First-principles data

| formula | symmetry | functional | result |
|---|---|---|---|
| TeSe<sub>2</sub> | P2 | r2SCAN+rVV10 | shear modulus 11.5 GPa; Young's modulus E 29.3 GPa; Poisson ratio 0.27; ρ<sub>calc</sub> 5.41 g/cm3; bulk modulus of elasticity 16.4 GPa; universal anisotropic index 5.8 |
| Mg<sub>14</sub>ZnSb | P-6m2 | DFT (r2SCAN) | σ<sub>abs</sub>/V for a small spherical nanoparticle in water at λ = 400–700 nm 6.2 μm²/μm³; σ<sub>abs</sub>/V for a small spherical nanoparticle in water at λ = 700–1350 nm 1.7 μm²/μm³ |
| Cs2VF4 | I4/mmm | hybrid DFT (HSE06) | calculated min. direct gap 3.68 eV |
| CaLaZn<sub>4</sub> | F-43m | DFT (r2SCAN) | V/N 20.3 Å³ per atom |